{"compound": "Ag2Au3", "space_group": "I4/mmm", "system": "neutral Ag_i, 25-atom supercell", "method": "DFT-HSE06", "DOS near EF (about ±0.4 eV) [states/eV per atom]": 0.211}